Computed values

Task: estimate the optB88-vdW//rev-vdW-DF2 result for MoO$_{2}$Br$_{2}$ adsorbed on the Mo(110) surface precovered with 8.0 × 10^14 O atoms/cm² (supercell area of 1.12 nm²) (remark: the same calculation in rev-vdW-DF2 missed its lab check on clean surfaces; the layer rearranges into a higher form than its reference, and a lower one may exist; it may split as it lands).
Answer: adsorption energy E$_{ads}$ (negative = bound) -3.63 eV and shift in adsorption energy vs. the clean surface (positive if weaker) 1.74 eV